Calculations on the band of the umbrella of SiH3 bonded to Si (one mode per cell) at the reacting site after the step Si2H6(g) → Si2H5* + H* (at the two atoms of one dimer (bare Si and bare Ge)) on (2×1) Si(001) with H termination everywhere else (supercell cross-section 2.4 nm²) with rev-vdW-DF2 (remark: not checked against measurements; the product may have lower forms) yield an integrated IR absorption intensity per cell, polarised along the surface normal of 3.0 km/mol.

With DFT-PBEsol, we obtain for the band of the bend of SiH bonded to three O (mixed with the motion of the slab's own bonds; 16 modes per cell) on α-cristobalite SiO2(101) with 4.9 Si-H per nm² (1.6 nm² cell) (remark: not checked against measurements; rough, from few k-points) a total in-plane IR intensity per cell (both components added) of 4100 km/mol.

With rev-vdW-DF2, we obtain for the band of the symmetric N-H stretch of weakly hydrogen-bonded NH2 bonded to Si (one mode per cell) at the reacting site after the step N-H* + SiMe3Cl → N-SiMe3* + HCl on (0001) face of beta-Si3N4 carrying 6.0 NH2 sites and 6.0 NH sites per nm² (supercell cross-section 1.5 nm²) (remark: not checked against measurements; the product may have lower forms) an integrated IR absorption intensity per cell, polarised along the surface normal of 0.8 km/mol.